Computed values

- CsAlSe2(001) slab (C2/c), 22.2 Å thick: GGA-PBEsol specific surface energy 0.47 J m-2
- RuCuAl2(110) slab (Fm-3m), 10.5 Å thick: r²SCAN+SOC (remark: doubtful: it includes the strain energy of another functional's geometry) specific surface energy 1.55 J m-2
- YTaIr2Sb2 (Pmn21), (100) surface, 11.2 Å film: GGA-PBEsol specific surface energy 1.70 J m-2
- scheelite LuNbO4 (I41/a), (001) surface, 5.4 Å film: GGA-PBEsol specific surface energy 0.92 J m-2
- silver antimony disulfide(010) slab (Pnma), 9.6 Å thick: PBEsol+D3(BJ) (remark: doubtful: it includes the strain energy of another functional's geometry) specific surface energy 0.61 J m-2
- NbMo2 (I4/mmm), (001) surface, 19.1 Å film: optPBE-vdW specific surface energy 3.68 J m-2
- LaYGeSe(11-20) slab (R3m), 4.2 Å thick: PET-MAD-S 1.6 (machine-learned potential) specific surface energy 0.99 J m-2
- YSc5P6(010) slab (C2/m), 11.3 Å thick: r²SCAN specific surface energy 1.67 J m-2